Calculated properties

Task: estimate the r2SCAN meta-GGA result for Li3MgHf8Zr4N16 (space group I4/mmm).
Answer: modulus of elasticity in shear 187 GPa and Young's modulus (Y) 450 GPa

Q: What does r2SCAN+U give for Fe₆O₇ (space group P2₁/c, monoclinic)?
A: The modulus of elasticity in shear is 37 GPa and the Young's modulus (Y) is 102 GPa.

Q: What does r2SCAN meta-GGA give for SmYbHf2Si8C3N11 (space group P1)?
A: The modulus of elasticity in shear is 131 GPa and the Young's modulus (Y) is 322 GPa.

Task: estimate the r2SCAN meta-GGA result for W₂VSi₆ (space group I4/mmm, tetragonal).
Answer: modulus of elasticity in shear 190 GPa and Young's modulus (Y) 442 GPa

Q: What does r2SCAN meta-GGA give for TaNaO₂ (space group P6₃/mmc, hexagonal)?
A: The modulus of elasticity in shear is 114 GPa and the Young's modulus (Y) is 280 GPa.

Q: What does r2SCAN+rVV10 give for GaCdAsS (space group Pmn2₁, orthorhombic)?
A: The modulus of elasticity in shear is 30 GPa and the Young's modulus (Y) is 79 GPa.

Task: estimate the r2SCAN meta-GGA result for SnNi (space group P6₃/mmc, hexagonal).
Answer: modulus of elasticity in shear 55 GPa and Young's modulus (Y) 143 GPa

Task: estimate the r2SCAN meta-GGA result for Al₄Li (space group Cmmm, orthorhombic).
Answer: modulus of elasticity in shear 37 GPa and Young's modulus (Y) 95 GPa

Q: What does r2SCAN meta-GGA give for Ba₂SiSb₄ (space group C2/m, monoclinic)?
A: The modulus of elasticity in shear is 15 GPa and the Young's modulus (Y) is 39 GPa.

Task: estimate the r2SCAN+U result for Ti₄Co₃CaO₁₂ (space group Im3̄, cubic).
Answer: modulus of elasticity in shear 116 GPa and Young's modulus (Y) 297 GPa

Task: estimate the r2SCAN meta-GGA result for Rh2Ir (space group Immm).
Answer: modulus of elasticity in shear 188 GPa and Young's modulus (Y) 470 GPa

Q: What does r2SCAN+D4 give for silicon monotelluride (SiTe) (space group Cmc2₁, orthorhombic)?
A: The modulus of elasticity in shear is 17 GPa and the Young's modulus (Y) is 43 GPa.